Computed values

Formula & Space group & Case & Functional & Result \\
\hline
trigonal I6 Nb1 V1 & P-31m & neutral vanadium self-interstitial, 24-atom supercell, referenced to the pure elements & rVV10 & defect formation energy 0.6 eV \\
orthorhombic Ru5 Si3 & Pbam & silicon-site germanium (8-fold site), site fraction 1/12 & DFT-r2SCAN & average DOS within approximately ±0.4 eV of the Fermi level 0.735 states/eV per atom \\
monoclinic Ag1 Ca1 La1 Te3 & P2_1/m & (001) face, film 9.5 angstroms in thickness & HSE12s & IP 5.4 eV \\
rhombohedral Co1 Ni4 Pd2 & R3m & - & DFT-r2SCAN & volume 12 Å³/atom \\